Simulation summary

At the PBEsol on HSE06 geometries level, a defect pair of oxygen-site nitrogen and hafnium-site yttrium (N_O–Y_Hf) in monoclinic HfO2 (charge -1, spin 1/2, on the O site with 4 Hf at a mean 2.20 Å, about C1 symmetry, nucleus: Hf with 6 O at 2.06 to 2.24 Å and 1 N at 2.22 Å, 2.22 Å from the atom with the most spin) (remark: this charge is never the stable one; the isotropic part lacks core polarization) shows an isotropic hyperfine coupling constant of ¹⁷⁷Hf of -15.9 MHz and a dipolar ¹⁷⁷Hf hyperfine coupling constant T (A∥ = a_iso + 2T) of -0.72 MHz.